Simulation summary

At the r²SCAN molecular dynamics level, the recoil ejection of Ru from the surface of pristine RuAl(110) (kick along the outward normal to the Ru atom, which has 4 Ru-Ru and 6 Ru-Al bonds to the surface and is outermost, 1.00 nm² cell at 0 K, one trajectory after a recoil of 7.863 eV) shows a restoring force on the ruthenium atom at t = 153.13 fs of 0.71 eV/Å and a restoring force on the ruthenium atom at t = 203.77 fs of 0.34 eV/Å.